First-principles data

DFT (r2SCAN) run on SnGa4Sb2Te in I-42m finished: mass density = 5.43 g cm⁻³, energy above the convex hull of competing phases = 18 meV per atom, atomization energy per atom = 2.95 eV/atom
DFT (r2SCAN) run on NaTbO2 in I41/amd finished: mass density = 6.48 g cm⁻³, energy above the convex hull of competing phases = -120 meV per atom
DFT (r2SCAN) run on Tb2Co2Ni15 intermetallic in R-3m finished: mass density = 9.36 g cm⁻³, energy above the convex hull of competing phases = 30 meV per atom, density of states at the Fermi energy = 0.99 per eV per atom
DFT (r2SCAN) run on lithium cobalt niobium oxide Li24CoNb7O28 in P1 finished: mass density = 3.74 g cm⁻³, energy above the convex hull of competing phases = 102 meV per atom, atomization energy per atom = 5.18 eV/atom
DFT (r2SCAN) run on Li4AlZrSi2O12P in Cc finished: mass density = 3.03 g cm⁻³, energy above the convex hull of competing phases = 124 meV per atom, atomization energy per atom = 5.82 eV/atom
DFT (r2SCAN) run on nickel ruthenium copper silicide NiRuCuSi in F-43m finished: mass density = 8.96 g cm⁻³, energy above the convex hull of competing phases = 101 meV per atom, atomization energy per atom = 5.17 eV/atom, density of states at the Fermi energy = 0.44 per eV per atom
DFT (r2SCAN) run on titanium niobium oxide TiNb2O6 in P321 finished: mass density = 5.42 g cm⁻³, energy above the convex hull of competing phases = 49 meV per atom, atomization energy per atom = 6.77 eV/atom
DFT (r2SCAN) run on Fe3Pd13 intermetallic in Amm2 finished: mass density = 11.04 g cm⁻³, energy above the convex hull of competing phases = 17 meV per atom, atomization energy per atom = 4.33 eV/atom, density of states at the Fermi energy = 0.60 per eV per atom
DFT (r2SCAN) run on Cr47C48As in P-62m finished: mass density = 6.51 g cm⁻³, energy above the convex hull of competing phases = 155 meV per atom, atomization energy per atom = 5.40 eV/atom, density of states at the Fermi energy = 0.33 per eV per atom
r2SCAN+rVV10 run on thallium indium selenide TlIn5Se7 in P21/m finished: mass density = 6.54 g cm⁻³, energy above the convex hull of competing phases = -11 meV per atom, atomization energy per atom = 3.33 eV/atom
DFT (r2SCAN) run on Ti5In3 intermetallic in P4/mmm finished: mass density = 6.40 g cm⁻³, energy above the convex hull of competing phases = 14 meV per atom, atomization energy per atom = 4.05 eV/atom, density of states at the Fermi energy = 0.53 per eV per atom
DFT (r2SCAN) run on aluminum orthoniobate (AlNbO4) in I41md finished: mass density = 4.93 g cm⁻³, energy above the convex hull of competing phases = 58 meV per atom, atomization energy per atom = 6.60 eV/atom
DFT (r2SCAN) run on scandium nickel iridium germanide Sc2Ni3IrGe4 in P4mm finished: mass density = 8.09 g cm⁻³, energy above the convex hull of competing phases = 96 meV per atom, atomization energy per atom = 5.05 eV/atom, density of states at the Fermi energy = 0.64 per eV per atom
DFT (r2SCAN) run on InCl3 in Cmcm finished: mass density = 3.09 g cm⁻³, energy above the convex hull of competing phases = 96 meV per atom, atomization energy per atom = 2.88 eV/atom; vs observed: InCl3 (C2/m): cohesive energy 2.92 eV per atom (heats of formation); InCl3 (monoclinic, C2/m): density 3.45 g/cm³ (293 K)
r2SCANh run on PtCd7Si8As4P12 in P1 finished: mass density = 4.57 g cm⁻³, energy above the convex hull of competing phases = 65 meV per atom
DFT (r2SCAN) run on Zn2GaAsN4 in Pmn21 finished: mass density = 6.04 g cm⁻³, energy above the convex hull of competing phases = 11 meV per atom, atomization energy per atom = 3.73 eV/atom
DFT (r2SCAN) run on hafnium niobium germanide Hf3Nb2Ge3 in P63/mcm finished: mass density = 10.76 g cm⁻³, energy above the convex hull of competing phases = -1 meV per atom, atomization energy per atom = 6.18 eV/atom, density of states at the Fermi energy = 0.54 per eV per atom
r2SCAN+U run on strontium vanadium tungsten oxide Sr16V7WO32 in P-1 finished: mass density = 5.44 g cm⁻³, energy above the convex hull of competing phases = -11 meV per atom, density of states at the Fermi energy = 0.06 per eV per atom
DFT (r2SCAN) run on magnesium ditantalate (MgTa2O6) in P42/mnm finished: mass density = 7.81 g cm⁻³, energy above the convex hull of competing phases = 6 meV per atom, atomization energy per atom = 6.99 eV/atom
hybrid DFT (HSE06) run on yttrium copper telluride Y4CuTe3 in Cmmm finished: mass density = 5.97 g cm⁻³, energy above the convex hull of competing phases = 46 meV per atom
DFT (r2SCAN) run on neodymium samarium nitride Nd4SmN4 in C2/m finished: mass density = 7.58 g cm⁻³, energy above the convex hull of competing phases = 10 meV per atom, density of states at the Fermi energy = 0.30 per eV per atom
DFT (r2SCAN) run on scandium indium oxide Sc4In2O9 in P-3c1 finished: mass density = 5.09 g cm⁻³, energy above the convex hull of competing phases = 39 meV per atom, atomization energy per atom = 6.25 eV/atom
DFT (r2SCAN) run on MnCuAl2 intermetallic in I4/mmm finished: mass density = 5.33 g cm⁻³, energy above the convex hull of competing phases = 66 meV per atom, atomization energy per atom = 3.79 eV/atom, density of states at the Fermi energy = 0.44 per eV per atom
DFT (r2SCAN) run on In2ZnGeN4 in I-42m finished: mass density = 6.57 g cm⁻³, energy above the convex hull of competing phases = 47 meV per atom, atomization energy per atom = 3.83 eV/atom
r2SCAN+rVV10 run on barium lutetium oxide Ba3Lu4O9 in R3 finished: mass density = 8.16 g cm⁻³, energy above the convex hull of competing phases = -7 meV per atom, atomization energy per atom = 6.72 eV/atom
DFT (r2SCAN) run on Ti3MoAl2 intermetallic in P-3m1 finished: mass density = 5.10 g cm⁻³, energy above the convex hull of competing phases = -30 meV per atom, atomization energy per atom = 4.90 eV/atom, density of states at the Fermi energy = 0.34 per eV per atom
r2SCAN+rVV10 run on CoHF3 in P21/c finished: mass density = 3.90 g cm⁻³, energy above the convex hull of competing phases = 58 meV per atom, atomization energy per atom = 3.97 eV/atom
r2SCAN+rVV10 run on scandium cobalt carbide Sc3CoC4 in Immm finished: mass density = 4.57 g cm⁻³, energy above the convex hull of competing phases = -57 meV per atom, atomization energy per atom = 6.62 eV/atom, density of states at the Fermi energy = 0.26 per eV per atom
r2SCAN+rVV10 run on silver zinc fluoride Ag2ZnF4 in Pbam finished: mass density = 6.61 g cm⁻³, energy above the convex hull of competing phases = 1 meV per atom, atomization energy per atom = 3.43 eV/atom
r2SCAN+D4 run on Nb3SeS3 in P63/m finished: mass density = 5.29 g cm⁻³, energy above the convex hull of competing phases = 42 meV per atom, density of states at the Fermi energy = 0.43 per eV per atom
DFT (r2SCAN) run on rubidium sodium niobium oxide RbNa2NbO4 in P21/m finished: mass density = 3.49 g cm⁻³, energy above the convex hull of competing phases = 73 meV per atom, atomization energy per atom = 4.93 eV/atom
DFT (r2SCAN) run on Gd2Co7-type Ni7Pr2 finished: mass density = 8.76 g cm⁻³, energy above the convex hull of competing phases = 0 meV per atom, density of states at the Fermi energy = 0.75 per eV per atom